{"formula": "VPtS2Se2", "sg": "P3m1", "xc": "rev-vdW-DF2", "ΔE_f [eV/atom]": -0.59}
{"formula": "1T-palladium ditelluride", "case": "at 6 GPa", "xc": "BLYP", "remark": "doubtful", "mean Fermi velocity ⟨v_F⟩ [10⁵ m/s]": 6.149}